Computed values

Compound, Space group, Case, Method, Remark, Result
MgAl2Se4, R-3m, -, r²SCAN+rVV10, -, mean coefficient of linear thermal expansion at 1000 K 9.6 10⁻⁶/K; mean coefficient of linear thermal expansion at 1300 K 9.7 10⁻⁶/K
LaSnF7, P21/c, -, r2SCAN, -, ε∞ 2.18; lattice contribution to the static dielectric constant 4.49; refractive index 1.48; double refraction 0.007; reflectivity below the band gap 0.037; electronic polarizability 9.98 Å³ per formula unit
intermetallic LaNiBi, #216, at 300 K, r2SCAN, -, cubic-to-harmonic force ratio in percent at classical thermal displacements 16; percent of heat-carrying phonon scattering due to four-phonon processes 22; wave-like tunneling share of κL in percent 3
Ba2Gd(BO3)2Cl, #11, at 300 K, r2SCAN, -, cubic-to-harmonic force ratio in percent at classical thermal displacements 14; percent of heat-carrying phonon scattering due to four-phonon processes 15; wave-like tunneling share of κL in percent 25
lanthanum magnesium copper phosphide LaMgCuP2, #156, p-type transport, HSE06 + SOC, -, thermoelectric power at 600 K and a carrier density of 1e+18 cm⁻³ 575 μV/K; thermoelectric power at 600 K and a carrier density of 1e+19 cm⁻³ 379 μV/K; thermoelectric power at 600 K and a carrier density of 1e+20 cm⁻³ 197 μV/K; thermoelectric power at 600 K and a carrier density of 1e+21 cm⁻³ 83 μV/K
lanthanum magnesium vanadium nitride LaMg2VN4, #31, -, r2SCAN, without LO-TO splitting, maximum zone-center phonon frequency (no LO-TO splitting) 836 1/cm
strontium bismuth fluoride SrBiF5, #15, conduction-band electrons, r²SCAN + SOC, -, thermoelectric power at 900 K and a carrier density of 1e+18 cm⁻³ -806 μV/K; thermoelectric power at 900 K and a carrier density of 1e+19 cm⁻³ -608 μV/K; thermoelectric power at 900 K and a carrier density of 1e+20 cm⁻³ -409 μV/K; thermoelectric power at 900 K and a carrier density of 1e+21 cm⁻³ -213 μV/K
tetragonal TmAgTe2, -, -, r²SCAN+rVV10, -, average on-site IFC (Ag) 38 N/m; average on-site IFC (Tm) 97 N/m; average on-site IFC (Te) 98 N/m
nickel gallium fluoride NiGaF6, #148, -, r²SCAN+U, -, max. phonon frequency 648 1/cm; frequency of the uppermost LO branch as q → 0 641 1/cm; centroid of the phonon DOS 309 1/cm; TD derived from the average phonon frequency 592 K; maximum phonon gap 21 1/cm; zero-point energy (ZPE) 57.4 meV per atom
vacancy-ordered double perovskite caesium hexachloroplatinate, -, p-type transport, r²SCAN + SOC, "The holes are so heavy that they may hop rather than move in bands, which the calculation assumes", thermoelectric power at room temperature and a carrier density of 1e+18 cm⁻³ 741 μV/K; thermoelectric power at room temperature and a carrier density of 1e+19 cm⁻³ 543 μV/K; thermoelectric power at room temperature and a carrier density of 1e+20 cm⁻³ 344 μV/K; thermoelectric power at room temperature and a carrier density of 1e+21 cm⁻³ 144 μV/K
La2Te2S, Cmc21, holes, HSE06 + SOC, -, peak relaxation-time-normalized power factor at room temperature 6.5 ×10¹⁰ W/(m K² s); peak relaxation-time-normalized power factor at 600 K 15 ×10¹⁰ W/(m K² s); peak relaxation-time-normalized power factor at 900 K 21 ×10¹⁰ W/(m K² s)
anti-CdI2-type ditantalum carbide, -, -, r²SCAN + SOC, "The undoped crystal's own electrons and holes change the coefficient by 10 μV/K or more up to 10²¹ per cm³ at 300 K, up to 10²¹ at 600 K and up to 10²¹ at 900 K, and the second set's often at heavier doping and lower temperature too. Those values, of which some even have their sign reversed, hang on the overlap, and on giving electrons and holes the same relaxation time. r2SCAN can close a real gap. HSE06 gives these bands no gap", undoped Seebeck coefficient at room temperature in the density-of-states scattering model -10 μV/K; undoped Seebeck coefficient at 600 K in the density-of-states scattering model -27 μV/K; undoped Seebeck coefficient at 900 K in the density-of-states scattering model -37 μV/K